InGaZnO₄ with an amorphous structure, In atom (bonded to 5 O; to 6 O without the defect; 2.41 Å from the defect) at an O vacancy holding two H (charge +2; as one H on metal and a hydroxyl; the missing O was bonded to 3 In and 1 Zn; nearest metals In at 2.0 Å, In at 2.3 Å, In at 2.4 Å, Zn at 2.4 Å and Zn at 3.0 Å) by HSE06 on r2SCAN geometries (remark: such values missed their lab check, which had only other elements; a learned potential made the glass) -> C_Q(¹¹⁵In) -136 MHz